β-platinum diiodide, (100) facet, I-terminated, with Pt, I and I beneath, from the bulk band edges
functional: DFT-HSE06
IP: 6.06 eV

Ni3VTe2Se2 (space group Cmm2), (110) surface, ending in half a plane of Ni over Te
functional: DFT-r2SCAN
μ_loc (topmost Ni atoms): 0.61 Bohr magnetons
μ_loc (topmost V atoms): 0.20 Bohr magnetons

HoMn2Ge2 (space group I4/mmm), (001) surface, ending in Ge over 2 Mn
functional: DFT-r2SCAN
electron work function: 4.90 eV

indium gallium zinc oxide (space group P2/m, #10), (V_Ga–H_i) defect complex, an ordered alloy
functional: PBE0
remark: the host may rearrange around v_Ga–H_i(+1)
(+1/−2) defect level above the top of the valence band: 1.67 eV

In2AlN3 (space group Cmc21, #36), V_In center, in equilibrium with the phases into which the crystal would decompose
functional: r²SCAN with HSE06 band edges
remark: further charges may be stable
formation energy at the VBM for charge state +3: 3.48 eV
formation energy at the VBM for charge state +2: 4.40 eV
formation energy at the VBM for charge state +1: 5.29 eV
formation energy at the VBM for charge state 0: 6.16 eV
formation energy at the VBM for charge state -1: 7.69 eV
formation energy at the VBM for charge state -2: 9.51 eV

Bi6ZrO12 (space group R-3, #148), (14-50) facet, terminated by 2 O, with 2 O and Bi6ZrO4 beneath
functional: DFT-r2SCAN
surface relaxation Δz of the outer O atoms (relative to the slab center, outward positive): -0.59 Å

BaY2Si2O7F2 (space group P-1, #2), (010) facet, F-terminated, with O beneath, from the bulk band edges
functional: DFT-HSE06
electron affinity (EA): 0.42 eV

Ga2GeO4 (space group Ama2, #40), (100) facet, terminated by a half layer of GeO, with O beneath
functional: DFT-r2SCAN
offset of occupied surface levels above the VB edge: 0.11 eV
onset of empty surface states below the bulk CB edge: 0.29 eV
azimuthally averaged tensile surface stress: 0.3 N/m

CaBiO3 (space group P21/c, #14), V_Bi center, site 2a at 0 0 0
functional: r²SCAN with HSE06 band edges
remark: further charges may be stable; The perfect crystal gains by a distortion that a defect or a carrier set off in another calculation, so it is probably unstable at 0 K, and these numbers are for the undistorted form
(+3/−1) defect level above the top of the valence band: 0.64 eV
(+3/−1) defect level below the bottom of the conduction band: 0.94 eV

Ba5Bi3 (space group P63/mcm, #193), (10-11) facet, Bi-terminated, with a half layer of Ba and Ba beneath
functional: r²SCAN+rVV10
azimuthally averaged tensile surface stress: 0.0 N/m

alpha-quartz silicon dioxide (space group P3221, #154), (V_Si–Li_i) defect complex
functional: DFT-r2SCAN
remark: the host may rearrange around v_Si–Li_i(0)
association energy for V_Si^{-1} + Li_i^{+1} ⇌ (V_Si–Li_i)^{0} (positive if bound): 2.53 eV

BiSnBS4 (space group P21, #4), Zr_Bi center
functional: r²SCAN+rVV10 with HSE06 band edges
(−1/−2) defect level above the top of the valence band: 1.97 eV
(−1/−2) defect level below the bottom of the conduction band: 0.08 eV
(−2/−3) defect level above the top of the valence band: 2.05 eV
(−2/−3) defect level below the bottom of the conduction band: 0.00 eV

LiAg2PS4 (space group I-42m), interstitial H, in the growth that favours it most
functional: r²SCAN with HSE06 band edges
formation energy at the VBM for charge state +1: 0.39 eV
formation energy at the VBM for charge state -1: 3.12 eV

tin tetrafluoride (space group I4/mmm, #139), (001) facet, terminated by a half layer of F, with SnF2 beneath
functional: r²SCAN+rVV10
calculated forbidden gap width at the crystal surface: 4.20 eV

Al2Ti5N3 (space group R-3m, #166), (0001) facet, Ti-terminated, with N and Ti beneath
functional: DFT-r2SCAN
electron work function: 4.81 eV

LaSiP3 (space group P21/c, #14), Ge_P center, site 4e at 0.16 0.06 0.46
functional: r²SCAN with HSE06 band edges
number of unpaired electrons (q = +1): 0.00
number of unpaired electrons (q = 0): 1
number of unpaired electrons (q = -1): 0.00

La4Cu3MoO12 (space group P21/m), (011) surface, ending in O over 2 O and La2MoO, from the bulk band edges
functional: DFT-HSE06
electron affinity (EA): 4.04 eV

Y5.333Sc0.667WO12 (space group R-3, #148), randomly mixed alloy
functional: DFT-r2SCAN
alloy formation energy relative to the end members: 4.9 meV/atom
ΔH_mix/[x(1 − x)]: 0.157 eV per shared site
density ρ: 5.79 g/cm^3
(V − V_Vegard)/V_Vegard: 0.3 %

BaLaCuS3 (space group Pnma, #62), (101) facet, Ba-terminated, with S, S and S beneath, from the bulk band edges
functional: DFT-r2SCAN
IP: 3.25 eV

SrMg4Ga (space group Cmcm), (010) surface, ending in half a plane of Mg over Mg
functional: DFT-r2SCAN
surface relaxation Δz of the outer Mg atoms (relative to the slab center, outward positive): -0.32 Å

tantalum(IV) selenide (space group R3m, #160)
functional: r²SCAN+rVV10
electron affinity of the monolayer: 5.38 eV
monolayer thickness between outermost atomic centers: 3.35 Å
layer strain upon isolation from the bulk: 0.0 %
interlayer spacing in the crystal: 6.49 Å
minimum interlayer atom–atom distance: 3.72 Å

C16H12N2O8 (space group P-1, #2), F_O center, site 2i at 0.31 0.17 0.72
functional: r²SCAN+rVV10 with HSE06 band edges
number of unpaired electrons (q = +1): 0.00
number of unpaired electrons (q = 0): 1
number of unpaired electrons (q = -1): 0.00

NbSbO4 (space group Pna21, #33), Te_Sb center, in the growth that favours it most
functional: r²SCAN with HSE06 band edges
defect formation energy at mid-gap: 0.10 eV

SnNbS2 (space group P63/mmc, #194), (0001) facet, S-terminated, with Nb beneath
functional: DFT-r2SCAN
electron work function: 6.03 eV

InAl2As3 (space group Cc), As vacancy, site 4a at 0.14 0.09 0.39
functional: r²SCAN+rVV10 with HSE06 band edges
full width at half maximum of the emission band at room temperature for electron capture at charge 0: 0.38 eV

GaP (space group F-43m), Mg migration by the vacancy mechanism, zinc-blende, on Ga's site, paired with a vacancy of Ga, charge -4
functional: DFT-HSE06
remark: The guest and the vacancy have formal charges of one sign, so they may repel, and be kept together only by the definition; In r2SCAN a form with the empty site further from the guest, or the host further rearranged, lies up to 0.3 eV below the lowest compact form; The r2SCAN search in 216 sites also met a path whose top is at only about 1.8 eV
three-dimensional migration energy: 2.14 eV
energy at the top of the highest solute-atom jump: 0.98 eV

4H-carborundum (space group P63mc, #186), (Ge_Si–Sc_Si) defect complex
functional: DFT-HSE06
magnetic moment (q = 0): 1 Bohr magnetons
magnetic moment (q = -1): 0 Bohr magnetons

carbon, interstitial H diffusion, diamond-cubic, singly negative
functional: RPA+ on HSE06's orbitals
three-dimensional diffusion barrier: 2.30 eV

CdZnS2 (space group Pna21), S vacancy, site 4a at 0.1 0.14 0.61
functional: r²SCAN with HSE06 band edges
remark: further charges may be stable
zero-phonon energy for electron capture at a centre of charge +1: 1.66 eV
lattice relaxation energy for electron capture by the +1 charge state: 0.94 eV
mean phonon energy of the q → q − 1 electron-capture transition with q = +1: 16 meV
lower-bound Huang-Rhys factor for capture of an electron by the defect with charge +1: 58.7
classical CC-diagram barrier to nonradiative electron trapping by a defect of charge +1: 0.14 eV
emission maximum assuming radiative electron capture by a center of charge +1: 0.72 eV

InV3O9 (space group C2/c, #15), (100) facet, terminated by a half layer of In, with O beneath, from the bulk band edges
functional: DFT-HSE06
electron affinity (EA): 4.95 eV

Ba2Mg(BO3)2 (space group R-3m, #166), K_Ba center
functional: r²SCAN with HSE06 band edges
remark: further charges may be stable
number of unpaired electrons (q = 0): 1
number of unpaired electrons (q = -1): 0.00

2H-barium manganese trioxide (space group P63/mmc, #194), (11-20) facet, O-terminated, with BaMnO beneath
functional: r²SCAN+U
offset of occupied surface levels above the VB edge: 0.67 eV
azimuthally averaged tensile surface stress: -0.5 N/m